Simulation summary

DFT-PBE run on CsTlB2F8 (No. 119) finished: formation energy from the elements = -2.83 eV atom⁻¹
r²SCAN+rVV10 run on V3O2F4 (Pmn21) finished: largest site-resolved magnetic moment = 1.81 μB, saturation magnetic polarisation Js = 0.81 T, energetic preference for ferromagnetism over the lowest-lying alternative ordering = 6 meV per magnetic atom